We ran DFT (r2SCAN) on Ca6Ag2Ga [Fmmm, no. 69] and found that its reflectance (450 nm) is 46 %, its reflectance (550 nm) is 77 %, its reflectance (633 nm) is 78 % and its reflectance (650 nm) is 78 %.
When RbMgAuSe2 [Cmme, no. 67] is calculated with r²SCAN+rVV10, the volume is 28 Å³/atom.
We ran r²SCAN+U on TlNiRu2O8 [C2/m, no. 12] and found that its formation energy is -1.0 eV/atom.
We ran DFT (r2SCAN) on La5Bi2O12 [C2/m, no. 12] and found that its mean Bader charge (La) is 2.16 e, its mean Bader charge (Bi) is 2.37 e and its mean Bader charge (O) is -1.30 e.